First-principles data

NaLi2TaO4 (C2/m) was studied in r2SCAN+D3(BJ)-ATM (remark: doubtful: the cell and its end members may not have kept one structure), where its energy of mixing from Li3TaO4 and Na3TaO4 in the C2/m structure equals 32.38 meV/atom.